Computed values

Crystal  Space group  System  Functional  ⟨d$_{NN}$(Ti–Pt)⟩ [Å]  ⟨d$_{NN}$(Ti–Ir)⟩ [Å]  Average Pt–Pt nearest-neighbor distance [Å]  ⟨d$_{NN}$(Pt–Ir)⟩ [Å]  Average Ir–Ir nearest-neighbor distance [Å]
TiPt$_{2.25}$Ir$_{0.75}$  No. 221  randomly substituted solid solution  DFT-r2SCAN  2.77  2.73  2.76  2.75  2.74